When an ordered monolayer of the thiol C4H10S (R-SH → RS* + ½ H2, R = butyl) on bare Cu(100) (3.94 molecules per nm², 1 per cell) is calculated with r2SCAN+rVV10 on rev-vdW-DF2 geometries (remark: not checked against measurements), the work function of the bare surface is 4.66 eV.